Computed values

DFT-HSE06 gives Mg2AuGaSe4 (I-42m) (under 6 GPa) a volumetric change of -8.534 %.

DFT-r2SCAN predicts that Ru2NiAl3 (P-3m1) (at 5 GPa) has a volumetric change of -2.271 %.

rVV10 predicts that HgP2 (P63/mmc) (under 2 GPa) has a volumetric change of -6.315 %.

DFT-r2SCAN gives Sn4SSeTe2 (R-3m) (under 3 GPa) a volumetric change of -5.324 %.

DFT-r2SCAN predicts that ScInAlN3 (P3m1) (under 2 GPa) has a volumetric change of -0.878 %.

DFT-r2SCAN gives Mg5ZnO6 (P-3m1) (under 10 GPa) a volumetric change of -5.012 %.

DFT-r2SCAN predicts that MnAu5 (P-62m) (under 9 GPa) has a volumetric change of -5.342 %.

DFT-PBEsol predicts that PdFeOTe (P4/nmm) (under 3 GPa) has a volumetric change of -2.624 %.

DFT-r2SCAN gives HfTiSnO6 (P312) (under 1.5 GPa) a volumetric change of -0.699 %.

DFT-r2SCAN gives Rb2CdF2Cl2 (I4/mmm) (under 3 GPa) a volumetric change of -7.708 %.

r2SCAN+rVV10 gives 2H-molybdenum ditelluride (under 2 GPa) a volumetric change of -4.608 %.

r2SCAN+D3(BJ) gives TiF (titanium monofluoride) (R-3m) (under 1.5 GPa) a volumetric change of -2.181 %.

DFT-r2SCAN gives Ca3La2 (R-3m) (under 4 GPa) a volumetric change of -14.47 %.

DFT-r2SCAN predicts that Al5P4As (I-4m2) (at 2 GPa) has a volumetric change of -2.148 %.

DFT-HSE06 gives La2Zr2O5Te2 (I4/mmm) (at 12 GPa) a volumetric change of -12.95 %.

DFT-HSE06 gives BaSbAsO6 (P312) (under 4 GPa) a volumetric change of -3.570 %.